First-principles data

charge-compensated La-doped tetragonal Hf0.5Zr0.5O2 (P42/nmc) with La on 12.5% of cation sites and vacancies on 3.12% of O sites, clamped to the polar phase's (001) plane at +2% biaxial strain, in its own lowest orientation, one quasi-random Hf14Zr14La4O62 cell
functional: r2SCAN
remark: not checked against measurements; the tetragonal cell is distorted, and is tetragonal only on average
mean optical permittivity: 4.75

monoclinic (P21/c) Hf0.5Zr0.5O2 with Sm on 6.25% of the cation sites and compensating vacancies on 1.56% of the O sites, stress-free, one quasi-random Hf15Zr15Sm2O63 cell
functional: r2SCAN+rVV10
remark: not checked against measurements
mean optical permittivity: 4.66

charge-compensated Sc-doped tetragonal Hf0.5Zr0.5O2 (P42/nmc) with Sc on 12.5% of cation sites and vacancies on 3.12% of O sites, clamped to the polar phase's (001) plane at 0% biaxial strain, in its own lowest orientation, one quasi-random Hf14Zr14Sc4O62 cell
functional: r2SCAN
remark: not checked against measurements; the tetragonal cell is distorted, and is tetragonal only on average
mean optical permittivity: 4.74

charge-compensated Pr-doped tetragonal HfO2 (P42/nmc) with Pr on 6.25% of cation sites and vacancies on 1.56% of O sites, stress-free, one quasi-random Hf30Pr2O63 cell
functional: r2SCAN
remark: not checked against measurements; the tetragonal cell is distorted, and is tetragonal only on average; the cell is held, and may deform if free
mean optical permittivity: 4.66

charge-compensated Sm-doped tetragonal Hf0.5Zr0.5O2 (P42/nmc) with Sm on 12.5% of cation sites and vacancies on 3.12% of O sites, stress-free, one quasi-random Hf14Zr14Sm4O62 cell
functional: HSE06
remark: not checked against measurements; the tetragonal cell is distorted, and is tetragonal only on average; nearer to cubic than to tetragonal
mean optical permittivity: 4.50

tetragonal (P42/nmc) Hf0.5Zr0.5O2 with Gd on 3.12% of the cation sites, Sc on 3.12% of the cation sites and compensating vacancies on 1.56% of the O sites, stress-free, one quasi-random Hf15Zr15GdScO63 cell
functional: PBEsol
remark: not checked against measurements
mean optical permittivity: 5.33

polar o-HfO2 co-doped on the cation sublattice with Lu (3.12%) and Ta (3.12%), stress-free, one quasi-random Hf30LuTaO64 cell
functional: r2SCAN+rVV10
remark: not checked against measurements
mean optical permittivity: 4.75

tetragonal P42/nmc ZrO2 co-doped with V on 12.5% of cation sites and N on 6.25% of anion sites, stress-free, one quasi-random Zr28V4O60N4 cell
functional: r2SCAN
remark: not checked against measurements; the tetragonal cell is distorted, and is tetragonal only on average
mean optical permittivity: 5.45